Simulation summary

* aqueous conversion of [Co(NO2)(H2O)4]⁺ (distorted octahedral, quartet, ligand bound by 2 O) to [Co(NO2)(H2O)5]⁺ (octahedral, quartet, ligand bound by 1 N), balanced by liquid water; ligand, in any protonation state: nitrite: ωB97M-V/SMD//B3LYP-D4 with no outer waters (remark: not checked against measurements) ΔG° at 25 °C 10.6 kJ/mol
* aqueous conversion of [Cu(C6H5O7)(OH)(H2O)]²⁻ (distorted square pyramidal, doublet, ligand bound by 1 alcohol OH and 2 carboxyl O, protonated at coordinated alcohol O) to [Cu(C6H5O7)(OH)(H2O)2]²⁻ (octahedral, doublet, ligand bound by 1 alcohol OH and 2 carboxyl O, protonated at coordinated alcohol O), balanced by liquid water; ligand, in any protonation state: citrate: ωB97M-V/SMD//B3LYP-D4 with no outer waters (remark: not checked against measurements) ΔG° at 25 °C 13.3 kJ/mol